DFT results

strontium manganese sulfide SrMn$_{2}$S$_{4}$ (Fdd2, No. 43)
functional: r2SCAN
E_above_hull: 40 meV atom⁻¹
crystal binding energy relative to isolated atoms: 4.19 eV/atom
density: 3.51 g/cm3